Simulation summary

Compound; Symmetry; Functional; Heat of formation [eV per atom]
Y3Co8Sn4; P6_3mc; r2SCAN meta-GGA; -0.3
AgCu2PS4; Pmn2_1; HSE06 hybrid DFT; -0.4